Calculated properties

diamond-cubic Ge, Cu_Ge, -3 charge state, excluding phonon scattering by free carriers; r2SCAN + T-matrix and Boltzmann transport (remark: this method missed its lab check on dopants that give free carriers; sensitive to a small gap between the defect's levels); concentration of defects at which the phonon thermal conductivity at room temperature falls by 10% 1.5e+19 per cm³; concentration of defects at which the phonon thermal conductivity at room temperature falls by 50% 2.6e+20 per cm³
the gas-phase dissociative ionization e⁻ + FeF(CO)2 → Fe(CO)2⁺ + F + 2 e⁻; B2GP-PLYP-D3(BJ)//ωB97X-D3(BJ) (remark: not checked against measurements; a ground state's spin is unsure; spin-contaminated); thermodynamic energy threshold E_thr at 0 K 11.01 eV
dehydrated a-SiO2 (strained, exposed Si sites, 1.4 free OH nm⁻²), reacted GaEt3 (split into C4H10Ga (on O) and C2H5 (on Si)), adsorbed at a surface density of 0.69 × 10¹⁴ per cm²; r2SCAN on r2SCAN+rVV10 geometries (remark: one small patch, and a learned potential made the glass; the surface is metastable, as it has a lower form; other products may be lower); adsorbate-induced VL shift vs. the surface before adsorption -0.62 eV
gaseous Sn(tBu), name: (tert-butyl)tin; binary-encounter-Bethe (BEB) theory on Hartree-Fock orbitals with an ωB97M-V threshold (remark: not checked against measurements); electron collisional ionisation rate coefficient in a Maxwellian plasma with kT_e = 2 eV 1.7e-15 m³/s; electron collisional ionisation rate coefficient in a Maxwellian plasma with kT_e = 3 eV 7.9e-15 m³/s; electron collisional ionisation rate coefficient in a Maxwellian plasma with kT_e = 5 eV 3.4e-14 m³/s; electron collisional ionisation rate coefficient in a Maxwellian plasma with kT_e = 10 eV 1.4e-13 m³/s